First-principles data

orthorhombic VRb3S4 (space group #62)
functional: r2SCAN+rVV10
G: 9.2 GPa
Young modulus: 24.1 GPa
Poisson ratio: 0.31
theoretical density: 3.04 g cm⁻³
inverse volume compressibility: 21.3 GPa
universal anisotropy index (5G_V/GR + KV/KR − 6): 0.15

tetragonal Cu3Zr4As8 (space group #115)
functional: r2SCAN meta-GGA
G: 57.1 GPa
Young modulus: 147 GPa
Poisson ratio: 0.29
theoretical density: 7.22 g cm⁻³
inverse volume compressibility: 116 GPa
universal anisotropy index (5G_V/GR + KV/KR − 6): 0.17